Computed values

Calculations on (cyclopentadienyl)tris(dimethylamido)hafnium adsorbed on a full inhibitor layer of butanal (bound by butanal → C4H7O* + ½ H2; 4.0 per nm²), less one molecule per cell, on W(110) (clean surface) (lateral cell area: 1.48 nm²) with r²SCAN+rVV10 (remark: not checked against measurements) yield a molecular adsorption energy (negative if bound) of -1.05 eV.
With r²SCAN+rVV10, we obtain for MoO2Cl2 adsorbed on a full inhibitor layer of methanesulfonic acid (bound by MeSO3H + OH* → CH3SO3* + H2O; 3.6 per nm²) on amorphous Al₂O₃ surface bearing 7.2 OH groups per nm² (lateral cell area: 1.11 nm²) (remark: not checked against measurements; one patch of a glass that a learned potential made; the slab has a lower form) a molecular adsorption energy (negative if bound) of -0.93 eV.
Calculations on GeCl4 adsorbed on amorphous SiO2 with 4.1 OH per nm² (1.45 nm² cell) with HSE06-D3(BJ)//r²SCAN+rVV10 (remark: not checked against measurements; one patch of a glass that a learned potential made; the reference surface relaxed to a lower form; the slab has a lower form) yield a molecular adsorption energy (negative if bound) of -0.77 eV.
Calculations on SiH2I2 adsorbed on a full inhibitor layer of butanethiol (bound by BuSH → C4H9S* + ½ H2; 5.6 per nm²) on bare TiN(100) slab (lateral cell area: 1.78 nm²) with r²SCAN+rVV10 (remark: not checked against measurements; the reference layer relaxed to a lower form) yield a molecular adsorption energy (negative if bound) of -0.29 eV.
Calculations on AsH3 adsorbed on a-Si₃N₄ with an areal density of 4.3 per nm² for NH₂ and 4.3 per nm² for NH (lateral cell area: 1.16 nm²) with rev-vdW-DF2//r²SCAN+rVV10 (remark: not checked against measurements; one patch of a glass that a learned potential made; the slab has a lower form) yield a molecular adsorption energy (negative if bound) of -0.33 eV.
Calculations on H2O adsorbed on a full inhibitor layer of trichloro(propyl)silane (bound by Si(nPr)Cl3 + H* → SiC3H7Cl2* + HCl; 2.5 per nm²) on amorphous HfO₂ surface bearing 6.7 OH groups per nm² (lateral cell area: 1.19 nm²) with rev-vdW-DF2//r²SCAN+rVV10 (remark: r2SCAN+rVV10 missed its lab check on layers' densities and losses; one patch of a glass that a learned potential made) yield a molecular adsorption energy (negative if bound) of -0.64 eV.
Calculations on H2 adsorbed on a full inhibitor layer of aniline (bound by aniline → C6H6N* + ½ H2; 1.9 per nm²) on bare Ru(0001) (1.57 nm² cell) with rev-vdW-DF2//r²SCAN+rVV10 (remark: r2SCAN+rVV10 missed its lab check on layers' densities and losses) yield a molecular adsorption energy (negative if bound) of -0.40 eV.
With RPBE//r²SCAN+rVV10, we obtain for isopropoxodimethylaluminium adsorbed on bare Cu(111) (0.88 nm² cell) (remark: not checked against measurements) a molecular adsorption energy (negative if bound) of 0.36 eV.